Computed values

| Compound | Space group | Functional | V/N [Å^3/atom] |
|---|---|---|---|
| ordered Si0.5Sn0.5 | R3m | PET-MAD-S 1.6 (machine-learned potential) | 27.1 |